First-principles data

When unstrained BeO (P63mc) is measured, the band gap is 10.6 eV. According to revM11, wurtzite BeO (uniaxial [1-100] strain of +1.2%) has a theoretical direct band gap of 15.61 eV.
At the optB86b-vdW level, ScSbSe3 (space group #11) (uniaxial [100] strain of -1%) shows a theoretical direct band gap of 0.846 eV.